Calculated properties

When the H-decorated V_N near the interface of h-BN on 1L WSe2 (1.9 Å into the h-BN from interface 1) is calculated with HSE06+D3(BJ) (remark: one site in one model; its depth differs with its charge; this method missed its lab check), the isotropic B-11 hyperfine coupling of the atom with the most spin (charge state +1) is 138.9 MHz.